{"compound": "a-Si3N4 with an areal density of 4.3 per nm² for NH2 and 4.3 per nm² for NH", "system": "H2 adsorbed on a full inhibitor layer of HCOOH (bound by HCOOH + NH2* → CHO2* + NH3; 4.3 per nm²), supercell area of 1.16 nm²", "method": "optB88-vdW//r²SCAN+rVV10", "remark": "r2SCAN+rVV10 missed its lab check on layers' densities and losses; one patch of a glass that a learned potential made; the slab has a lower form", "molecular adsorption energy (negative if bound) [eV]": -0.13}